DFT results

Within LAK on r2SCAN geometries, In2O3 (Ia-3) with Ge on 1.56% of the In sites (4.8×10²⁰ cm⁻³) (periodic array of neutral dopants, site beside 6 O, at the undoped r2SCAN lattice, site symmetry -3, no spin-orbit coupling) (remark: the same calculation in HSE06 missed its lab check; another form is close in energy, and other methods may prefer it) is found to have a calculated change in the band gap (undoped host with as many electrons in jellium) of -0.002 eV, a rise of the absorption edge (undoped host with as many electrons in jellium) of 0.820 eV, an optical effective mass (undoped host with as many electrons in jellium) of 0.334 m_e and a unscreened plasma energy (undoped host with as many electrons in jellium) of 1.40 eV.

HfO$_2$:(La,V) in the polar Pca2₁ phase, on 6.25% and 6.25% of cation sites respectively (zero stress, one Hf$_{28}$La$_2$V$_2$O$_{64}$ special quasirandom structure (SQS)) was studied in DFT (LDA) (remark: linear only in small fields), where its mean static permittivity (at fixed strain) equals 28.5, its static permittivity along the long axis a (at fixed strain) equals 25.8, its static permittivity along b (at fixed strain) equals 28.3 and its static permittivity along the polar axis c (at fixed strain) equals 31.2.

Within r2SCAN+rVV10, the reaction Si-Si + NH3 → Si-NH2 + H-Si of one molecule with one Si-Si bond in amorphous Si$_{52}$N$_{56}$H$_{16}$ (a model of Si-rich SiN:H at 13 at.% H concentration) (at one 2.37 Å bond picked for a low product, with the attacked Si bonded to 3 N and 1 Si, and the leaving Si to 3 N and 1 Si at angles of 98°, 98° and 117° to the bond, before the molecule comes) (remark: the glass is a bond-switching model) is found to have a Bader charge of the attacked Si of 2.43 e and a Bader charge of the leaving Si of 2.12 e.

Within B3LYP-D4/C-PCM, aqueous-phase Si–F hydrolysis of Si(OH)$_3$-F by H2O (associative pathway in pure water, 2 extra explicit H2O) (remark: this method missed its lab check) is found to have a Gibbs energy rise at 25 °C (between the two points that set ωB97M-V's barrier) of 75.1 kJ/mol.

the reaction Ni(dmap)2* → Ni(CH3N(CH3)CH2C(CH3)O)(dmap)* + H* on Ni/Si-terminated NiSi(111) precovered with 3.9 CH3 per nm² (1.54 nm² cell, dmap: 1-dimethylamino-2-propoxide) was studied in rev-vdW-DF2 (remark: the barrier may be far too high, as the path may not begin at the reactant's lowest pose; the layer rearranges into a higher form than its reference, and a lower one may exist), where its C-H distance in the transition state (breaking bond) equals 3.15 Å, its magnitude of the transition state's imaginary frequency (rigid slab) equals 703 cm-1, its net Bader charge on the adsorbate in the transition state equals -0.46 e and its zero-point correction to the forward barrier equals -0.24 eV.

An In atom (bonded to 4 O; 3.77 Å from the defect) at an O vacancy holding one H (charge -1; as H on metal; the missing O was bonded to 3 In; nearest metals In at 2.1 Å, In at 2.2 Å, In at 2.3 Å, Zn at 3.1 Å and Zn at 3.2 Å) in amorphous In-Zn oxide (In:Zn = 1:1) was studied in DFT-r2SCAN (remark: such values missed their lab check, which had only other elements; a learned potential made the glass; it may ionize in a larger cell; metals trap two of the electrons, and in HSE06 such forms are almost never as stable as charge +1), where its quadrupole coupling C_Q of ¹¹⁵In equals -318 MHz and its field-gradient asymmetry η equals 0.57.

the first intermediate in the aqueous cleavage of the Si-Si bond of Si(SiH3)F2-SiH3 (a cluster model of silicon) by OH⁻ (no further explicit waters, etchant at 1 mol/L, associative path; at this point: adduct) was studied in B3LYP-D4/C-PCM, where its Si-Si distance (bond to the leaving group) equals 2.360 Å, its Si-O distance (new bond) equals 1.695 Å and its angle between the new bond and the bond to the leaving group equals 119 degrees.

The reaction Si-C + HBr → Si-Br + H-C of one molecule with one Si-C bond in CH$_2$-bridged OSG (SiCOH) with CH$_2$ at 25% of the bridging sites (modeled as Si$_{32}$C$_{16}$O$_{48}$H$_{32}$) (arithmetic mean across 3 typical bonds) was studied in PBE0-D3(BJ) on r2SCAN+rVV10 geometries (remark: the same calculation in r2SCAN+rVV10 missed its lab check on reaction energies; the glass is a bond-switching model), where its reaction energy (from the free gas and the empty glass, negative if favourable) equals 0.25 eV.

A Zn atom (bonded to 4 O; 2.57 Å from the defect) at an O vacancy (charge +2; the missing O was bonded to 2 In and 2 Zn; nearest metals In at 2.0 Å, In at 2.2 Å, Zn at 2.6 Å, Zn at 2.9 Å and Zn at 3.1 Å) in amorphous In-Ga-Zn oxide (In:Ga:Zn = 3:1:1) was studied in DFT-r2SCAN (remark: such values missed their lab check; a learned potential made the glass; includes a lasting rearrangement of the glass), where its quadrupole coupling C_Q of ⁶⁷Zn equals 27.7 MHz and its field-gradient asymmetry η equals 0.36.

the homogeneous gas-phase protolytic reaction between Sn(CH$_3$O)$_3$Cl and CH$_3$OH producing Sn(CH$_3$O)$_4$ and HCl was studied in transition-state theory with Eckart tunneling on ωB97M-V//ωB97X-D3(BJ) (remark: this method missed its lab check on rates), where its log10 of the rate constant in cm³ molecule⁻¹ s⁻¹ (100 °C, high-pressure limit) equals -20.4, its log10 of the rate constant in cm³ molecule⁻¹ s⁻¹ (200 °C, high-pressure limit) equals -19.2, its log10 of the rate constant in cm³ molecule⁻¹ s⁻¹ (300 °C, high-pressure limit) equals -18.4 and its log10 of the rate constant in cm³ molecule⁻¹ s⁻¹ (400 °C, high-pressure limit) equals -17.7.

Within DFT-HSE06, Si$_\text{B}$ in c-boron nitride (charge 0, spin 1/2, about C3v symmetry, nucleus: Si with 4 N at 1.68 to 1.69 Å, part of the defect and with the most spin) (remark: this charge is never the stable one; the cell is far too small for this state; the isotropic part lacks core polarization) is found to have an isotropic ²⁹Si hyperfine coupling a of -7.74 MHz and an axial ²⁹Si hyperfine coupling b (A∥ = a + 2b) of -4.54 MHz.

The etch step (*Si)(*SiH)SiI2 → the surface without it + SiI2(g) (SiI2 leaving; once the site has reacted with 1 HI) on (110)-oriented silicon in which every top surface atom carries one H atom (simulation box with 1.25 nm² in-plane area) was studied in r2SCAN+rVV10, where its change in the cell's outward dipole (at the transition state, from the surface before the step) equals 0.00 e Å and its change in the cell's outward dipole (after the step, with any gaseous product gone, from the surface before the step) equals 0.21 e Å.